formula & symmetry & expt. & theory & shear modulus [GPa] & Young's modulus [GPa] & Poisson ratio & density [g/cm³] & hydrostatic bulk modulus [GPa] & universal anisotropy index \\
\hline
ZnO & Pm-3n & ZnO (P63mc): Poisson's ratio = 0.351 (ceramic, 298 K, 0.5% porosity); ZnO (wurtzite, P63mc): Young's modulus = 126 GPa (Voigt average from measured single-crystal stiffnesses); ZnO (zincite, P63mc): shear modulus = 46.3 GPa (single crystal, 298 K, constant electric field), density = 5.6 g/cm³, bulk modulus = 142.6 GPa (single crystal, 298 K, adiabatic, constant electric field) & r2SCAN & 27.0 & 75.4 & 0.40 & 4.67 & 120 & 1.5 \\
Hf2ZrC2 & R-3m & - & r2SCAN & 70.3 & 185 & 0.31 & 10.3 & 163 & 6.3 \\
NbV2Se4 & C2/m & - & r2SCAN & 50.5 & 123 & 0.22 & 6.00 & 71.3 & 0.30 \\
Sc6As3TeS2 & C2/m & - & r2SCAN & 59.1 & 145 & 0.22 & 4.65 & 87.5 & 0.45 \\
Co8Ni3 & C2/m & - & r2SCAN & 98.9 & 258 & 0.30 & 9.16 & 220 & 1.9 \\
VZn2Al & P4/mmm & - & r2SCAN & 86.5 & 203 & 0.17 & 6.24 & 104 & 0.19 \\
La4IrTeSe2 & P2/m & - & r2SCAN+rVV10 & 32.6 & 83.7 & 0.29 & 7.23 & 64.9 & 1.0 \\
Hf7S12 & P-1 & - & r2SCAN & 41.3 & 101 & 0.23 & 6.70 & 59.3 & 0.60 \\
Sc2RuIn & P4/mmm & - & r2SCAN & 54.9 & 139 & 0.27 & 6.57 & 97.7 & 0.96 \\
C20H14N4O4 & P-1 & - & r2SCAN+rVV10 & 4.8 & 13.0 & 0.35 & 1.51 & 12.2 & 5.1 \\
RbAg3S2 & C2/m & - & r2SCAN & 13.3 & 35.5 & 0.34 & 5.64 & 35.4 & 1.5 \\
CaBi2TaO8 & Cmmm & - & r2SCAN & 69.2 & 180 & 0.30 & 7.68 & 146 & 1.9 \\
ZnSnAsP & I212121 & - & r2SCAN & 39.3 & 98.9 & 0.26 & 5.04 & 67.7 & 0.56 \\
antifluorite K2O & Fm-3m & density = 2.32 g/cm³ (cubic, 293 K, listed as specific gravity) & r2SCAN & 14.8 & 38.7 & 0.30 & 2.43 & 32.5 & 1.2 \\
B33 HfPt & Cmcm & - & r2SCAN & 62.6 & 169 & 0.35 & 16.6 & 187 & 1.8 \\
Ag3CuSe2 & I4_132 & Ag1.5Cu0.5Se (alloy, fcc, Fm-3m): density = 7.95 g/cm³ (523 K, X-ray diffraction) & r2SCAN & 13.2 & 36.2 & 0.38 & 7.37 & 49.2 & 0.02 \\